We ran r2SCAN+rVV10 on the reaction P-O + H2 → P-H + H-O of one molecule with one P-O bond in amorphous phosphosilicate with a 1:8 phosphorus-to-silicon atom ratio (represented by Si₃₂P₄O₇₄) (at the saddle point for breaking a typical 1.59 Å bond between the P under attack (4 O neighbors) and the leaving O (2 P neighbors, bond angle 133°)) (remark: the glass is a bond-switching model; the highest of 2 saddles; the H passes by way of another atom; a higher saddle may lie on the way) and found that its Bader charge of the attacked P is 3.68 e, its Bader charge of the leaving O is -1.56 e, its Bader charge of the molecule's attacking H is -0.43 e and its Bader charge of the transferred H is 0.47 e.
When the reaction P-O + H2 → P-H + H-O of one molecule with one P-O bond in borophosphosilicate glass (Si₂₈B₆P₄O₇₅, B:P:Si = 3:2:14) (molecule still unreacted next to one typical bond of 1.56 Å, first shell of 4 O around the attacked P and 1 P + 1 Si around the departing O, whose bond angle is 143°) is calculated with r2SCAN+rVV10 (remark: the glass is a bond-switching model), the Bader charge of the attacked P is 3.78 e, the Bader charge of the leaving O is -1.62 e, the Bader charge of the molecule's attacking H is -0.01 e and the Bader charge of the transferred H is 0.01 e.